Task: estimate the r2SCAN meta-GGA result for Zr6CuAs2 [P-62m, #189].
Answer: heat of formation -0.74 eV atom⁻¹

Q: What does DFT (PBE) give for ScCuSi [P-62m, #189]?
A: The heat of formation is -0.67 eV atom⁻¹.

Task: estimate the r2SCAN meta-GGA result for TaMnP [P-62m].
Answer: heat of formation -0.75 eV atom⁻¹

Task: estimate the r2SCAN meta-GGA result for magnesium tin nitride (MgSnN2) [I4_1/amd, #141].
Answer: heat of formation -0.41 eV atom⁻¹

Q: What does rev-vdW-DF2 give for AgAuBr4 [C2/c, #15]?
A: The heat of formation is -0.22 eV atom⁻¹.

Task: estimate the r2SCAN meta-GGA result for Ca4Al2Si2O11 [C2, #5].
Answer: heat of formation -3.29 eV atom⁻¹

Q: What does r2SCAN+U give for NaMnBO3 [C2/c]?
A: The heat of formation is -2.31 eV atom⁻¹.

Q: What does DFT (PBE) give for RbCuMn3S4 [Ima2, #46]?
A: The heat of formation is -0.74 eV atom⁻¹.